{"compound": "a shorted capacitor of polar (Pca21) Hf0.5Zr0.5O2 (001) between IrAl(110) electrodes", "system": "8 cation planes thick, ordered alloy, CsCl-type IrAl strained to fit the film, abrupt single-domain model, polarization counted from cubic fluorite, polarized from bottom to top, with one O vacancy in the outermost layer at the top interface, one per 79 Å², neutral cell", "method": "r2SCAN+rVV10", "remark": "not checked against measurements", "VFE (uncorrected, relative to O2 at 0 K) [eV]": 3.92, "number of electrons donated by the defect to the bottom electrode's own atoms (Bader analysis)": 0.02, "Bader electron transfer from the defect to the top electrode atoms": 0.90}
{"compound": "ligand exchange reaction [Ga(H2O)6]³⁺ + CHO2⁻ → [Ga(CHO2)(H2O)5]²⁺ + H2O in water", "system": "ligand, in any protonation state: formate", "method": "ωB97M-V/SMD//B3LYP-D4 with 12 explicit outer waters plus a DLPNO-CCSD(T) correction found without them", "remark": "the same calculation in ωB97M-V/SMD missed its lab check; the method's mean absolute error on like measurements is 2.3 log units", "log stability constant (log₁₀ K) at 25 °C": 3.1}
{"compound": "R-type WS2 homobilayer switching from AbA BcB to AbA CaC stacking by interlayer sliding", "system": "ε_biaxial = +1%, registry given bottom first, anions in caps", "method": "r2SCAN+rVV10", "remark": "not checked against measurements", "FK-model line energy of a shear stacking boundary [eV/nm]": 0.941, "tensile domain wall energy (Frenkel-Kontorova model) [eV/nm]": 1.511, "Frenkel–Kontorova width of a tensile-type domain wall [nm]": 7.00}
{"compound": "hydrogenated amorphous SiC with 42 atomic percent hydrogen (simulated as Si40C44H60)", "system": "reaction Si-H + H2 → Si-H + H2 of one molecule with one Si-H bond, one site selected as typical, initial bond length 1.5 Å, attacked Si linked to 1 H and 3 C, leaving-group H to 1 Si", "method": "PBE0-D3(BJ) on r2SCAN+rVV10 geometries", "remark": "barely checked against measurements; the glass is a bond-switching model; other bonds change too; probably about 0.2 eV too low, to judge by coupled cluster on molecules", "transition-state energy relative to the gas-phase molecule and pristine glass [eV]": 2.55, "ETS − E(lowest state of the molecule beside the bond) [eV]": 2.18}
{"compound": "α-quartz SiO2", "space_group": "P3221", "system": "Cr on Si's site, in its lowest form at each charge", "method": "r2SCAN meta-GGA", "remark": "not checked against measurements", "V_rel (q = 0) [Å3]": 5.8}
{"compound": "Mo(CH2CHCH2)(CH2CHCH) adsorbed on Mo(110)", "method": "rev-vdW-DF2", "remark": "this method missed its lab check; some starts fell apart, so it may be short-lived", "formation energy relative to Mo(s), CH4(g) and H2(g) [eV]": 3.84}
{"compound": "the aqueous cleavage of the Si-N bond of Si(NH2)3-NH2 (a cluster model of silicon nitride) by OH⁻", "system": "3 further explicit waters, etchant at 1 mol/L, associative path", "method": "ωB97M-V/SMD//B3LYP-D4", "remark": "this method missed its lab check; ωB97M-V's Si-N barriers are far below those from measured etch rates", "gas-phase electronic contribution to ΔG‡ at 25 °C [kJ/mol]": -41.5, "implicit solvation term in ΔG‡ (25 °C) [kJ/mol]": 40.2, "ZPE contribution to ΔG‡ at 25 °C [kJ/mol]": 15.4, "thermal contribution to the activation enthalpy (excluding zero-point energy) at 25 °C [kJ/mol]": -4.4, "entropic component of the activation free energy (−TΔS, 25 °C) [kJ/mol]": 60.7}
{"compound": "indium gallium oxide (amorphous, 1 In per 2 Ga)", "system": "O atom (neighbours Ga at 1.83 Å (which has 4 O), Ga at 1.89 Å (3 O), Ga at 1.92 Å (5 O); 3.07 Å from the defect) at an O vacancy (charge +1; the missing O was bonded to 1 In and 3 Ga; nearest metals Ga at 1.8 Å, Ga at 1.8 Å, Ga at 2.3 Å, In at 2.8 Å and Ga at 3.1 Å)", "method": "LAK on r2SCAN geometries", "remark": "not checked against measurements; a learned potential made the glass; this form is never the stable one in HSE06", "oxygen-17 isotropic hyperfine coupling (HFC) [MHz]": -47.4, "smallest-magnitude ¹⁷O A-tensor principal component [MHz]": -38.5, "intermediate-magnitude principal value of the ¹⁷O hyperfine tensor [MHz]": -38.7, "¹⁷O hyperfine tensor eigenvalue of greatest magnitude [MHz]": -65.0}
{"compound": "reaction Si(CH3)(N(C(CH3)(NCH3))(CH3))* → SiN(C(CH3)(NCH3))(CH3)* + CH3* on Ru(0001)", "method": "rev-vdW-DF2", "stretched Si-C bond length in the TS geometry (bond breaking) [Å]": 2.42, "ν‡ (magnitude of the imaginary frequency, fixed slab) [cm^-1]": 159, "transition-state net Bader charge of the adsorbate [e]": 0.17, "ZPE correction to the forward barrier [eV]": -0.03}
{"compound": "gas-phase dissociation MgCpBr → MgCp + Br", "method": "ωB97M-V//ωB97X-D3(BJ)", "remark": "not checked against measurements", "dissociation energy at 0 K [eV]": 4.30}
{"compound": "gaseous CuH2", "system": "name: copper dihydride", "method": "ωB97M-V//ωB97X-D3(BJ)", "remark": "spin-contaminated", "H 1s character of the vertically ionized orbital [%]": 69, "Cu 3d character of the vertically ionized orbital [%]": 24, "fraction of the vertically ionized orbital outside the occupied free-atom shells [%]": 5, "root-mean-square radius of the orbital emptied on vertical ionisation [Å]": 1.5}
{"compound": "otherwise H-covered Ge(110)", "system": "reaction Br* + H* → HBr(g) (recombinative desorption) at two bonded surface atoms (Ge-Br and Ge-H), 1.36 nm² cell", "method": "rev-vdW-DF2//r2SCAN+rVV10", "remark": "r2SCAN+rVV10 missed its lab check on barriers", "activation energy barrier (Ea) [eV]": 1.68, "activation energy of the reverse reaction starting from the adsorbed products [eV]": 0.07, "overall reaction barrier, maximum energy rise from any state to a subsequent state, including product desorption [eV]": 1.87}